1. Hf2Ti3CN4 in R-3m, neutral Ti vacancy defect (site 2 of 2), 40-atom supercell: r²SCAN density of states within about 0.4 eV of the Fermi level 0.346 states/eV per atom
2. Zr2CSe in R-3m: GGA-PBEsol (remark: doubtful) density of states within about 0.4 eV of the Fermi level 0.313 states/eV per atom
3. Ti3Co4Al5 in Pm, neutral Al on the Ti site (site 2 of 3), 24-atom supercell: GGA-PBEsol density of states within about 0.4 eV of the Fermi level 0.683 states/eV per atom
4. TaNbS2Te2 in P-6m2, neutral Nb interstitial, 24-atom cell: GGA-PBE (remark: doubtful) density of states within about 0.4 eV of the Fermi level 0.529 states/eV per atom
5. ordered Zr0.25Ti0.75N in Pm-3m, neutral Ti on the Zr site, 32-atom supercell: LDA density of states within about 0.4 eV of the Fermi level 0.427 states/eV per atom
6. WMo2C3 in P-6m2, Nb substituting for Mo, 25% Nb: r²SCAN density of states within about 0.4 eV of the Fermi level 0.277 states/eV per atom
7. rock-salt MnO in Fm-3m, Sb substituting for Mn, 1 in 16: GGA-PBE (remark: not the ground state) density of states within about 0.4 eV of the Fermi level 0.272 states/eV per atom, spin polarisation near the Fermi level -1.72 %, net spin moment of the cell 73.41 μB, largest spin moment on one atom 4.416 μB
8. W2CoAl5 in P4/mmm, Cd substituting for Al (next to 8 Al and 4 W), substituted fraction x = 1/20: LDA density of states within about 0.4 eV of the Fermi level 0.552 states/eV per atom, spin polarisation near the Fermi level -34.91 %, net spin moment of the cell 6.937 μB, largest spin moment on one atom 1.230 μB